DFT results

* AgCuIn2Te4 [I-4]: r2SCAN + spin-orbit coupling (remark: The undoped crystal's own electrons and holes change the coefficient by 10 μV/K or more up to 10¹⁸ per cm³ at 600 K and up to 10¹⁹ at 900 K, and the second set's often at heavier doping and lower temperature too. Those values, of which some even have their sign reversed, hang on the gap, and on giving electrons and holes the same relaxation time. r2SCAN usually makes a gap too narrow. HSE06 gives these bands a gap of 0.75 eV) undoped Seebeck coefficient at 300 K -390 μV/K, undoped Seebeck coefficient at 600 K -189 μV/K, undoped Seebeck coefficient at 900 K -130 μV/K
* HfSeS [P3m1]: r2SCAN+rVV10 and r2SCAN wavenumber of the most intense infrared band 115 1/cm, highest infrared intensity among the vibrational modes 938 km/mol, sum of IR intensities 1525 km/mol, maximum polar LO phonon wavenumber 316 1/cm